DFT results

Within PET-OMat-S (machine-learned potential), Au₂Nb₂Ta₃Hf (space group I4mm, No. 107) is found to have a shear modulus (Hill average) of 45.52 GPa, a Young's modulus (Hill average) of 124.8 GPa, a highest zone-centre vibration of the computed cell of 213.8 cm⁻¹, an energy of mixing from Ta2NbAu and Hf2NbAu in the P4/mmm structure of -3.523 meV/atom, a Poisson's ratio (Hill average) of 0.371 and a longitudinal speed of sound in a polycrystal of 3.902 km/s.
Within DFT-PBEsol, In₅N₄Sb (space group I-4, No. 82) is found to have a shear modulus (Hill average) of 38.40 GPa, a Young's modulus (Hill average) of 102.5 GPa, an elastic constant C11 of 141.9 GPa, an elastic constant C12 of 74.70 GPa, an elastic constant C13 of 87.52 GPa and an elastic constant C33 of 145.6 GPa.
Within PET-OMat-S (machine-learned potential), CdCa₂SO₆ (space group R-3, No. 148) is found to have a shear modulus (Hill average) of 39.89 GPa, a Young's modulus (Hill average) of 108.1 GPa, a Poisson's ratio (Hill average) of 0.355, a longitudinal speed of sound in a polycrystal of 6.222 km/s, a transverse speed of sound in a polycrystal of 2.948 km/s and an elastic Debye temperature of 436.2 K.
Within BLYP, RhAgCs₂F₆ (space group Fm-3m, No. 225) is found to have a shear modulus (Hill average) of 14.81 GPa, a Young's modulus (Hill average) of 39.61 GPa, an elastic constant C11 of 59.89 GPa, an elastic constant C12 of 30.83 GPa and an elastic constant C44 of 15.01 GPa.
KZnSb (space group P4/nmm) was studied in PET-OMAD-S (machine-learned potential), where its shear modulus (Hill average) equals 14.15 GPa, its Young's modulus (Hill average) equals 35.49 GPa, its elastic constant C11 equals 48.64 GPa, its elastic constant C12 equals 11.97 GPa, its elastic constant C13 equals 15.82 GPa and its elastic constant C33 equals 33.60 GPa.
Bi₂O₂Se (space group I4/mmm, No. 139) was studied in DFT-PBEsol, where its shear modulus (Hill average) equals 34.45 GPa, its Young's modulus (Hill average) equals 91.38 GPa, its elastic constant C11 equals 165.0 GPa, its elastic constant C12 equals 78.53 GPa and its elastic constant C13 equals 47.82 GPa. Experiment gives it a Young's modulus of 59.9 GPa.
Within SevenNet-0 (machine-learned potential), Zr2VC (space group P-6m2) is found to have a shear modulus (Hill average) of 30.86 GPa, a Young's modulus (Hill average) of 84.60 GPa, an elastic constant C11 of 188.8 GPa, an elastic constant C12 of 97.20 GPa, an elastic constant C13 of 68.85 GPa and an elastic constant C33 of 149.0 GPa.
Al₂CaGe₂O₈ (space group P-3, No. 147) was studied in DFT-PBEsol, where its shear modulus (Hill average) equals 38.84 GPa, its Young's modulus (Hill average) equals 102.7 GPa, its elastic constant C11 equals 171.0 GPa, its elastic constant C12 equals 82.42 GPa and its elastic constant C13 equals 54.99 GPa.
AgTlSTe (space group I212121) was studied in MACE-MPA-0 (machine-learned potential), where its shear modulus (Hill average) equals 8.63 GPa, its Young's modulus (Hill average) equals 23.95 GPa, its Poisson's ratio (Hill average) equals 0.388, its longitudinal speed of sound in a polycrystal equals 2.721 km/s, its transverse speed of sound in a polycrystal equals 1.166 km/s and its elastic Debye temperature equals 125.1 K.
Within PET-OMAD-S (machine-learned potential), SrAuSi (space group Pmma) is found to have a shear modulus (Hill average) of 28.36 GPa, a Young's modulus (Hill average) of 73.80 GPa, a Poisson's ratio (Hill average) of 0.301, a longitudinal speed of sound in a polycrystal of 3.695 km/s, a transverse speed of sound in a polycrystal of 1.971 km/s and an elastic Debye temperature of 228.2 K.
Within SevenNet-l3i5 (machine-learned potential), GaRuAg (space group Pmmm, No. 47) is found to have a shear modulus (Hill average) of 41.30 GPa, a Young's modulus (Hill average) of 111.4 GPa, a Poisson's ratio (Hill average) of 0.348, a longitudinal speed of sound in a polycrystal of 4.701 km/s, a transverse speed of sound in a polycrystal of 2.267 km/s and an elastic Debye temperature of 283.4 K.
Within PET-MAD-S 1.6+D3(BJ) (machine-learned potential), TeAsCl (space group P3m1, No. 156) is found to have a shear modulus (Hill average) of 17.76 GPa, a Young's modulus (Hill average) of 43.94 GPa, an elastic constant C11 of 69.70 GPa, an elastic constant C12 of 17.47 GPa, an elastic constant C13 of 14.79 GPa and an elastic constant C33 of 33.21 GPa.
Within HSE06+D3(BJ), Sr4Te2BrCl3 (space group Cm) is found to have a shear modulus (Hill average) of 17.03 GPa, a Young's modulus (Hill average) of 44.37 GPa, a highest zone-centre vibration of the computed cell of 194.5 cm⁻¹, an energy of mixing from Sr2TeBr2 and Sr2TeCl2 in the P-3m1 structure of 5.090 meV/atom, a Poisson's ratio (Hill average) of 0.303 and a longitudinal speed of sound in a polycrystal of 3.787 km/s.
HgZn4SeTe4 (space group Cm) was studied in Stillinger-Weber (force field), where its shear modulus (Hill average) equals 21.82 GPa, its Young's modulus (Hill average) equals 58.05 GPa, its Poisson's ratio (Hill average) equals 0.331, its longitudinal speed of sound in a polycrystal equals 3.726 km/s, its transverse speed of sound in a polycrystal equals 1.875 km/s and its elastic Debye temperature equals 205.8 K.
Ba2Pt2SnSbGe4 (space group Amm2) was studied in DFT-PBEsol, where its shear modulus (Hill average) equals 39.16 GPa, its Young's modulus (Hill average) equals 101.3 GPa, its highest zone-centre vibration of the computed cell equals 222.5 cm⁻¹, its energy of mixing from BaPtSnGe2 and BaPtSbGe2 in the I4mm structure equals 1.129 meV/atom, its Poisson's ratio (Hill average) equals 0.294 and its longitudinal speed of sound in a polycrystal equals 3.938 km/s.
Within DFT-PBEsol, Al6P5Sb (space group P3m1) is found to have a shear modulus (Hill average) of 40.16 GPa, a Young's modulus (Hill average) of 103.0 GPa, an elastic constant C11 of 138.6 GPa, an elastic constant C12 of 54.60 GPa, an elastic constant C13 of 41.11 GPa and an elastic constant C33 of 160.3 GPa.